RPBE against the same mixture gives Na$_{2}$Si(PO$_{4}$)$_{2}$ (space group P$\bar{3}$, trigonal) (compare: mixture) an E$_{RPBE}$(compound) − E$_{RPBE}$(competing-phase mixture) of 81 meV atom⁻¹.
r2SCAN+rVV10 gives the (111) surface of Li7Ag5Sc4Sn4O20 (space group C2/m) a surface energy of 1.28 J/m².
optB86b-vdW gives 1T-GeS2 (space group P-3m1) a net magnetic moment μ of 0.00 μB per atom.
r2SCAN+D4 gives Y$_{2}$Cu$_{2}$O$_{2}$(OH)SeS (space group R3m, rhombohedral) a G-modulus of 35 GPa and an elastic modulus of 92 GPa.